1. amorphous SiBCN with 8% H (modelled as Si28B24N54C8H10), reaction B-N + HF → B-F + H-N of one molecule with one B-N bond, at one 1.43 Å bond picked as typical, with the attacked B bonded to 3 N, and the leaving N to 3 B at angles of 111° and 123° to the bond, in the product: r²SCAN+rVV10 (remark: the glass is a bond-switching model; the attacked bond doesn't fully break) leaving-group distance d(B–N_lg) at the attacked B 1.61 Å, interatomic distance from the attacked B center to the F of the reacting molecule 1.44 Å, interatomic distance between the reacting molecule's F and the migrating H 2.06 Å, interatomic distance between the departing N and the migrating H 1.05 Å